Calculated properties

clean Ru(0001), loss peak (mostly the symmetric C-H stretch of CH3 bonded to C) in the infrared difference spectrum (after less before, reacting groups only, field normal to the surface, 20 cm-1 line width) of the step Et* + H* → C2H6 (earlier: C2H6 dissociates at a bond to H), 1.0 nm² surface cell | r²SCAN+rVV10 (remark: not checked against measurements; the product may have lower forms) | infrared intensity lost (per cell, as that of one line of the same height): 15 km/mol